Ru(0001), with a quarter layer of O in hcp hollows (2×2), after adsorbing 15.9 F per nm², removal of one surface atom as RuO2F2(g), 1.01 nm² cell by rev-vdW-DF2//r2SCAN+rVV10 (remark: not checked against measurements; a rebuilt layer, which a real surface needn't reach; an upper bound) -> removal energy (at the easiest site found, with any ligands taken from the surface) 2.85 eV
Si0.5Ge0.5(100), with OH on each dimer's Si and H on its Ge, on alternate sides of the row, after replacing 2.4 OH per nm² by F, removal of one surface atom as SiF(g), 1.23 nm² cell by rev-vdW-DF2//r2SCAN+rVV10 (remark: not checked against measurements; an upper bound; one random arrangement of the alloy) -> removal energy (at the easiest site found, with any ligands taken from the surface) 5.05 eV
NH2/NH-bearing a-Si3N4 + 3.4 HF(ads)/nm² in a rearranged geometry, removal of one surface atom as NH3(g), 1.16 nm² cell by RPBE//r2SCAN+rVV10 (remark: not checked against measurements; a rebuilt layer, which a real surface needn't reach; an upper bound; one patch of a glass that a learned potential made) -> removal energy (at the easiest site found, with any ligands taken from the surface) 0.69 eV
initially bare Al(111), after adsorbing 3.6 O per nm², removal of one surface atom as AlO(g), 0.83 nm² cell by r2SCAN+rVV10 (remark: not checked against measurements; an upper bound) -> removal energy (at the easiest site found, with any ligands taken from the surface) 6.68 eV
Cl-covered NiAl(110) at a coverage of 17.3 Cl atoms/nm², starting from the clean surface, removal of one surface atom as AlCl3(g), 0.92 nm² cell by r2SCAN+rVV10 (remark: not checked against measurements; a rebuilt layer, which a real surface needn't reach; an upper bound; r2SCAN+rVV10's magnetism here may be an artefact) -> removal energy (at the easiest site found, with any ligands taken from the surface) 0.87 eV
initially bare AlN(10-10), after adsorbing 6.5 H per nm², removal of one surface atom as NH3(g), 0.93 nm² cell by r2SCAN+rVV10 (remark: not checked against measurements; an upper bound) -> removal energy (at the easiest site found, with any ligands taken from the surface) 6.06 eV
hydroxylated MgO(111), with 13.1 bridging OH per nm², after adsorbing 4.4 HF per nm², removal of one surface atom as H2O(g), 0.92 nm² cell by rev-vdW-DF2//r2SCAN+rVV10 (remark: not checked against measurements; a rebuilt layer, which a real surface needn't reach; an upper bound) -> removal energy (at the easiest site found, with any ligands taken from the surface) 0.81 eV
initially clean Mo(110) after adsorption of 10.7 Cl atoms per nm², removal of one surface atom as MoCl4(g), 0.84 nm² cell by RPBE//r2SCAN+rVV10 (remark: not checked against measurements; an upper bound) -> removal energy (at the easiest site found, with any ligands taken from the surface) 1.63 eV
rearranged form of amorphous InGaZnO4 with OH, after replacing 5.2 OH per nm² by Cl, removal of one surface atom as ZnCl2(g), 1.16 nm² cell by r2SCAN+rVV10 (remark: not checked against measurements; a rebuilt layer, which a real surface needn't reach; an upper bound; one patch of a glass that a learned potential made) -> removal energy (at the easiest site found, with any ligands taken from the surface) 3.93 eV
hydroxylated anatase TiO2 (001) (4.7 terminal OH nm⁻²) loaded with 6.2 HCl nm⁻², removal of one surface atom as TiCl4(g), 1.28 nm² cell by RPBE//r2SCAN+rVV10 (remark: not checked against measurements; an upper bound) -> removal energy (at the easiest site found, with any ligands taken from the surface) 0.07 eV
bare buckled-dimer Si(100), p(2×2) cell, following chlorine adsorption to 13.5 × 10¹⁴ cm⁻², removal of one surface atom as SiCl4(g), 1.18 nm² cell by r2SCAN+rVV10 (remark: not checked against measurements; a rebuilt layer, which a real surface needn't reach; an upper bound) -> removal energy (at the easiest site found, with any ligands taken from the surface) 1.67 eV
initially clean Cu(110) after adsorption of 11.2 I atoms per nm², removal of one surface atom as Cu(g), 0.72 nm² cell by rev-vdW-DF2//r2SCAN+rVV10 (remark: not checked against measurements; a rebuilt layer, which a real surface needn't reach; an upper bound; r2SCAN+rVV10's magnetism here may be an artefact) -> removal energy (at the easiest site found, with any ligands taken from the surface) 3.87 eV
initially bare Ge(100), with buckled dimers (p(2×2)), after adsorbing 1.6 Cl per nm², removal of one surface atom as GeCl(g), 1.28 nm² cell by HSE06//r2SCAN+rVV10 (remark: not checked against measurements; an upper bound) -> removal energy (at the easiest site found, with any ligands taken from the surface) 4.28 eV
rearranged F-containing amorphous SiO2 after replacement of 1.4 O/nm² with 2 F each, removal of one surface atom as SiF4(g), 1.45 nm² cell by HSE06//r2SCAN+rVV10 (remark: not checked against measurements; an upper bound; one patch of a glass that a learned potential made) -> removal energy (at the easiest site found, with any ligands taken from the surface) 6.51 eV
(111)-oriented bixbyite-phase Y2O3 with HF adsorbed on its previously bare surface at an areal density of 3.1 nm⁻², removal of one surface atom as YF3(g), 1.94 nm² cell by RPBE//r2SCAN+rVV10 (remark: not checked against measurements; an upper bound) -> removal energy (at the easiest site found, with any ligands taken from the surface) 4.40 eV
hydroxylated wurtzite ZnO(0001), with 5.6 bridging OH per nm², after adsorbing 0.9 HCl per nm², removal of one surface atom as H2O(g), 1.08 nm² cell by HSE06//r2SCAN+rVV10 (remark: not checked against measurements; a rebuilt layer, which a real surface needn't reach; an upper bound; the polar slab has an unscreened field) -> removal energy (at the easiest site found, with any ligands taken from the surface) 1.15 eV